PBEsol+DMFT predicts that rhombohedral Nb3ZrO6 [R-3, no. 148] has a largest screened d-shell local moment in the paramagnetic phase of 0.000 μB and a largest unscreened (instantaneous) d-shell local moment of 1.516 μB. PBEsol+DMFT gives tetragonal PtV [P4/mmm, no. 123] a largest screened d-shell local moment in the paramagnetic phase of 0.350 μB, a largest unscreened (instantaneous) d-shell local moment of 1.944 μB and a quasiparticle mass enhancement of 1.397. PBEsol+DMFT gives triclinic Al11Cr4 [P-1, no. 2] a largest screened d-shell local moment in the paramagnetic phase of 1.703 μB and a largest unscreened (instantaneous) d-shell local moment of 2.557 μB. PBEsol+DMFT predicts that MnFeGe [P63/mmc] (at 6 GPa) has a largest screened d-shell local moment in the paramagnetic phase of 2.509 μB and a largest unscreened (instantaneous) d-shell local moment of 2.916 μB. PBEsol+DMFT predicts that trigonal IrFePt6 [P-3m1, no. 164] has a largest screened d-shell local moment in the paramagnetic phase of 2.966 μB and a largest unscreened (instantaneous) d-shell local moment of 3.094 μB. PBEsol+DMFT predicts that tetragonal Ni2Fe3 [P4/mmm, no. 123] has a largest screened d-shell local moment in the paramagnetic phase of 2.220 μB and a largest unscreened (instantaneous) d-shell local moment of 2.582 μB. PBEsol+DMFT predicts that orthorhombic VTiO4 [Pmc21, no. 26] has a largest screened d-shell local moment in the paramagnetic phase of 0.851 μB, a largest unscreened (instantaneous) d-shell local moment of 1.572 μB and a quasiparticle mass enhancement of 3.476. PBEsol+DMFT gives cubic Ni4AuHf [F-43m, no. 216] a largest screened d-shell local moment in the paramagnetic phase of 0.103 μB, a largest unscreened (instantaneous) d-shell local moment of 1.012 μB and a quasiparticle mass enhancement of 1.539. PBEsol+DMFT gives monoclinic Co2Ag2Ru3 [C2/m, no. 12] a largest screened d-shell local moment in the paramagnetic phase of 0.702 μB, a largest unscreened (instantaneous) d-shell local moment of 1.626 μB and a quasiparticle mass enhancement of 1.727. PBEsol+DMFT gives hexagonal Hg3Ni2Y3 [P-62m, no. 189] a largest screened d-shell local moment in the paramagnetic phase of 0.039 μB, a largest unscreened (instantaneous) d-shell local moment of 0.978 μB and a quasiparticle mass enhancement of 1.055. PBEsol+DMFT gives Y2TiNiSi2 [P-4m2] a largest screened d-shell local moment in the paramagnetic phase of 0.238 μB, a largest unscreened (instantaneous) d-shell local moment of 1.639 μB and a quasiparticle mass enhancement of 1.106. PBEsol+DMFT predicts that cubic SnNiErLi [F-43m, no. 216] has a largest screened d-shell local moment in the paramagnetic phase of 0.017 μB and a largest unscreened (instantaneous) d-shell local moment of 0.985 μB. PBEsol+DMFT predicts that AlFe2B2 MAB phase has a largest screened d-shell local moment in the paramagnetic phase of 0.729 μB, a largest unscreened (instantaneous) d-shell local moment of 1.795 μB and a quasiparticle mass enhancement of 2.219. PBEsol+DMFT predicts that rhombohedral Zr3MnO8 [R-3m, no. 166] has a largest screened d-shell local moment in the paramagnetic phase of 3.079 μB and a largest unscreened (instantaneous) d-shell local moment of 3.268 μB. PBEsol+DMFT gives Ni9ZnAs2 [P4/mmm] a largest screened d-shell local moment in the paramagnetic phase of 0.202 μB, a largest unscreened (instantaneous) d-shell local moment of 1.009 μB and a quasiparticle mass enhancement of 1.703. PBEsol+DMFT predicts that cubic CoTi [Pm-3m, no. 221] (ε_[111] = -1.2%, uniaxial) has a largest screened d-shell local moment in the paramagnetic phase of 0.412 μB, a largest unscreened (instantaneous) d-shell local moment of 1.623 μB and a quasiparticle mass enhancement of 1.586.